DFT results

## GaInCa2N2 (space group #99), Y substitutional on Ca (site 1 of 2), substituted fraction x = 1/8
PBEsol results
substitution energy: -1.58 eV

## Ba2Au4Zn3Ga (space group P-4m2), neutral Zn vacancy (5-fold site), 30-atom cell
r2SCAN results
average nearest-neighbor outward relaxation at the defect site: -0.116 Å
greatest distance moved by any host atom: 0.305 Å

## ZrNbMo (space group Imma), neutral Mo-on-Zr antisite, 36-atom cell, from the pure elements
PET-OMat-S (machine-learned potential) results
formation energy E_f: 1.11 eV

## PtSnSe4 (space group #164), neutral Pt vacancy, supercell size: 48 atoms, reference: pure elements
rVV10 results
formation energy E_f: 2.93 eV

## Pt2Hf2S3Se5, nanosheet
HSE06 results
remark: doubtful
electron affinity χ: 4.72 eV

## Ta3W3Mo2 (space group Amm2), neutral Mo vacancy (next to 2 Mo, 4 Ta and 2 W), 32-atom cell, from the pure elements
r2SCAN results
formation energy E_f: 4.18 eV

## BiIn2IrO8(010) (space group #65), 10.4 Å thick
HSE06 results
remark: not the ground state
calculated electronic band gap: 0.99 eV

## triclinic CaGe2O5
r2SCAN+rVV10 results
calculated largest gap near EF: 3.527 eV
calculated energy gap between occupied and unoccupied states: 3.527 eV

## NdTe, (001)-oriented slab, around 10 angstroms thick, outermost neodymium swapped out for yttrium
PBEsol+SOC results
magnetic moment per atom: 0.62 μB/atom

## Sn3Y4La2O2 (space group #139)
HSE06 results
N(E) within ~0.4 eV of EF: 0.464 states/eV per atom

## HfMgN2 (space group #141)
LDA results
calculated largest gap near EF: 0.668 eV
calculated energy gap between occupied and unoccupied states: 0.668 eV

## Ca3Zn2Si4 (space group C2/m)
OFR2 results
N(E) within ~0.2 eV of EF: 0.285 states/eV per atom